Calculated properties

| compound | symmetry | theory | remark | isotropic aggregate V<sub>P</sub> [km/s] | polycrystalline transverse sound velocity [km/s] | Debye temperature from elastic constants [K] |
|---|---|---|---|---|---|---|
| Nb<sub>4</sub>CN<sub>3</sub> | #221 | DFT (PBEsol) | - | 8.291 | 4.648 | 700.7 |
| L12 Pt<sub>3</sub>Fe | #221 | DFT-LDA | not the ground state; doubtful | 4.654 | 2.327 | 321.9 |
| cubic CsMnF3 | Pm-3m | MACE-MPA-0 (machine-learned potential) | not the ground state | 4.475 | 2.550 | 327.3 |
| Ta<sub>3</sub>Ga | #223 | PET-OMat-S (machine-learned potential) | - | 4.028 | 1.759 | 227.5 |